DFT-r2SCAN predicts that monoclinic Zn2PtPd3Sc4 [#8] has a N(E) within ~0.4 eV of EF of 0.629 states/eV per atom, a largest normal-mode wavenumber at the simulation cell's Brillouin-zone center of 262.5 cm-1 and an enthalpy of mixing ΔH_mix from the Immm end members Sc2Pd2Zn and Sc2Pt2Zn of -4.518 meV atom⁻¹.